Calculated properties

Q: What does B3LYP-D4/C-PCM with no outer waters give for aqueous-phase [B(H₃SiO₄)(OH)₃]− (tetrahedral, singlet, ligand bound by 1 O, protonated at O ×3; ligand, in any protonation state: silicate)?
A: The highest harmonic wavenumber is 3828 cm-1.